Task: estimate the DFT-PBEsol result for HgCd5S3Se3 in P3m1 (remark: doubtful: the gap is so narrow that the bands may be inverted).
Answer: electron effective mass m* 0.04 m_0

Q: What does r2SCAN+D3(BJ) give for SrCd2As2O8 in R-3?
A: The electron effective mass m* is 0.30 m_0.